Calculated properties

formula & system & theory & bond length Si-C (the shortest at the defect) [Å] \\
\hline
3C-silicon carbide & silicon self-interstitial, 3C polytype, charge 0, C2v symmetry & PBEsol at r2SCAN's lattice & 1.777 \\